Q: What does DFT (r2SCAN) give for MnHgSn (space group P4/nmm)?
A: The density is 9.51 g/cm³, the crystal binding energy relative to isolated atoms is 2.27 eV atom⁻¹ and the Fermi-level density of states is 0.367 per eV per atom.

Task: estimate the DFT (r2SCAN) result for O3-NaTiO2 (space group R-3m).
Answer: density 4.02 g/cm³, ΔE vs. competing phases -5 meV per atom, crystal binding energy relative to isolated atoms 5.56 eV atom⁻¹ and Fermi-level density of states 0.29 per eV per atom

Q: What does DFT (r2SCAN) give for Na₃AcO₃ (space group Pm3̄m)?
A: The density is 4.59 g/cm³, the ΔE vs. competing phases is 41 meV per atom and the crystal binding energy relative to isolated atoms is 4.32 eV atom⁻¹.

Q: What does DFT (r2SCAN) give for LiCa₃OsO₆ (space group R3̄c)?
A: The density is 5.17 g/cm³, the ΔE vs. competing phases is -29 meV per atom and the crystal binding energy relative to isolated atoms is 5.52 eV atom⁻¹.